Computed values

When the (100) surface of GaAl2AsSb2 (I-4m2) (8.5 Å film) is calculated with HSE06 hybrid DFT, the ionisation energy is 5.2 eV.
When a (010)-oriented surface of ordered Mg0.5Cd0.5S (Cm) (slab thickness = 8.1 Å) is calculated with r2SCAN meta-GGA, the ionisation energy is 6.6 eV.
We ran DFT (PBEsol) on a (001)-oriented surface of RhAsS (P2_13) (slab thickness = 11.5 Å) and found that its ionisation energy is 5.0 eV.
When a (11-20)-oriented slab of KScSe2 (thickness t ≈ 14 Å (ordered-cell indices), Ag substitution at the outermost K sites) is calculated with r2SCAN meta-GGA, the ionisation energy is 5.6 eV.
We ran HSE06 hybrid DFT on a (100)-oriented surface of Rb4GaI5 (I4) (slab thickness = 16.9 Å) and found that its ionisation energy is 5.5 eV.
We ran r2SCAN meta-GGA on the (010) surface of MgZn4Se4Te (Imm2) (6.1 Å film) and found that its ionisation energy is 5.5 eV.
We ran HSE12 on the (11-20) surface of KTe (P63/mmc) (8.3 Å film) and found that its ionisation energy is 4.4 eV.
We ran HISS on a (100)-oriented surface of CdSnWO6 (P4_2nm) (slab thickness = 4.8 Å) and found that its ionisation energy is 9.0 eV.